Simulation summary

## C16H15BrCl3NO2 in P-1
r2SCAN+rVV10 shifted to the HSE06 gap results
long-wavelength index of refraction: 1.78
high-frequency dielectric constant: 3.15
refractive index n (λ = 589 nm): 1.82
birefringence Δn at long wavelengths: 0.228
birefringence at 589 nm: 0.263
Abbe number Vd: 19

## Ce2Rb3ScTe6 in C2/m, no. 12
r2SCAN+rVV10 shifted to the HSE06 gap results
long-wavelength index of refraction: 2.29
high-frequency dielectric constant: 5.23
refractive index n (λ = 589 nm): 2.43
birefringence Δn at long wavelengths: 0.136
birefringence at 589 nm: 0.184
photon energy hν at the 1 per micron onset of direct absorption: 2.63 eV